{"compound": "C2H8Br3CuNO", "space_group": "P-1", "system": "(001) surface, ending in Br over H and Cu, from the bulk band edges", "method": "r2SCAN+rVV10", "valence band maximum below the vacuum level [eV]": 6.7}
{"compound": "La3InO6", "space_group": "Cmc21, orthorhombic", "system": "Ni_In defect", "method": "r2SCAN with HSE06 band edges", "number of unpaired spins in charge state +1": 4, "number of unpaired spins in charge state 0": 3, "number of unpaired spins in charge state -1": 2, "number of unpaired spins in charge state -2": 1, "number of unpaired spins in charge state -3": 0.00}